TaNi7 (P-6m2) was studied in DFT-PBEsol, where its formation energy per atom equals -0.15 eV per atom.